First-principles data

| crystal | symmetry | system | method | result |
|---|---|---|---|---|
| Zn$_{2}$RaSi$_{2}$O$_{7}$ | Cmcm | - | r2SCAN | VB1–VB2 splitting 0.20 eV |
| Mg6AuSn2 | Immm | - | r2SCAN | color coordinate L* 70; redness (a*) -5; b* (CIELAB color) -13; chroma in the CIE L*a*b* colour space 14 |
| SnHfFe$_{2}$ | Fm$\bar{3}$m | - | r2SCAN | spectral reflectance R(λ) at 450 nm 40 %; spectral reflectance R(λ) at 550 nm 38 %; spectral reflectance R(λ) at 633 nm 46 %; spectral reflectance R(λ) at 650 nm 47 % |
| Co$_{2}$Sr$_{3}$O$_{4}$Cl$_{2}$ | I4/mmm | - | r²SCAN+U shifted to the HSE06 gap | direct absorption edge (α = 1 μm⁻¹) 3.33 eV; computed absorption onset energy minus bandgap 0.42 eV; direct absorption edge (α = 10 μm⁻¹) 4.48 eV; optical absorption coefficient for vertical transitions at a wavelength of 589 nm 0.00 per μm; ideal solar cell efficiency η (thickness L = 0.5 μm, direct absorption) 1.7 % |
| Pu$_{2}$La$_{2}$O$_{7}$ | Fd$\bar{3}$m | - | r²SCAN shifted to the HSE06 gap | long-wavelength index of refraction 2.08; electronic dielectric constant 4.34; n(589 nm) 2.15; Abbe number V$_{d}$ 18; direct absorption edge (α = 1 μm⁻¹) 3.09 eV; computed absorption onset energy minus bandgap 0.14 eV |
| ScLa$_{2}$Ca | P4/mmm | - | r2SCAN | average volume of calcium atoms by Bader partitioning 24.9 Å3; average volume of lanthanum atoms by Bader partitioning 40.7 Å3; average volume of scandium atoms by Bader partitioning 36.2 Å3 |
| NiSc$_{2}$GeSi | C2/m | - | r2SCAN | N(E$_{F}$) 0.44 per eV per atom |
| SnNi$_{4}$Sr$_{2}$As$_{3}$ | P$\bar{4}$m2 | tin-119 Mössbauer spectra | r2SCAN | isomer shift at Sn nuclei (CaSnO$_{3}$ or SnO$_{2}$ standard) 1.96 mm/s; Mössbauer quadrupole splitting of tin 1.87 mm/s; V$_{zz}$(Sn) -22.5 ×10²¹ V/m²; asymmetry parameter of the electric field gradient at Sn 0.00 |
| Al$_{2}$Ga$_{5}$ | C2/c | - | r2SCAN | mean net atomic charge of Ga from Bader analysis -0.34 e; mean net atomic charge of Al from Bader analysis 0.85 e |
| Co$_{3}$Si | Pmmn | - | r2SCAN | electron occupation of the 3d subshell per cobalt atom 7.9; occupied Co 3d band center relative to the Fermi level -2.54 eV; electron occupation of the 3p subshell per silicon atom 3.2; occupied Si 3p band center relative to the Fermi level -5.04 eV |
| PdFeTe$_{4}$ | P2/m | - | r²SCAN+rVV10 | stiffness matrix element C$_{11}$ 55.0 GPa; stiffness matrix element C$_{12}$ 33.0 GPa; stiffness matrix element C$_{13}$ 32.0 GPa; stiffness matrix element C$_{22}$ 102 GPa; stiffness matrix element C$_{23}$ 34.6 GPa; stiffness matrix element C$_{33}$ 106 GPa |
| CdTlClF$_{2}$ | P4mm | - | r²SCAN+rVV10 | stiffness matrix element C$_{11}$ 94.9 GPa; stiffness matrix element C$_{12}$ 41.4 GPa; stiffness matrix element C$_{13}$ 33.5 GPa; stiffness matrix element C$_{33}$ 57.2 GPa; stiffness matrix element C$_{44}$ 6.4 GPa; stiffness matrix element C$_{66}$ 26.4 GPa |
| TaIrRhO$_{6}$ | P4$_{2}$nm | - | HSE06 | computed bandgap 0.90 eV |
| MoTeS | R3m | - | r²SCAN+rVV10 | bulk modulus 51 GPa |
| Ga$_{2}$Cu$_{5}$S$_{7}$ | C2 | - | r2SCAN | average volume per atom 18.0 Å3/atom |
| SnCdP$_{14}$ | Pnma | - | r²SCAN shifted to the HSE06 gap | computed absorption onset energy minus bandgap 0.28 eV; direct absorption edge (α = 10 μm⁻¹) 2.65 eV; optical absorption coefficient for vertical transitions at a wavelength of 589 nm 0.00 per μm; ideal solar cell efficiency η (thickness L = 0.5 μm, direct absorption) 14.2 % |